Formula  Space group  Functional  Formation energy [eV per atom]
Zr15BiO32  P1, triclinic  PBE0  -3.43
MoMgLa2O6  P-1, triclinic  r2SCAN  -3.11
Mg2TeO5  C2/c, monoclinic  r2SCAN+rVV10  -2.18
Ba2Zn2P2O11Se  P2_1/c, monoclinic  r2SCAN  -2.39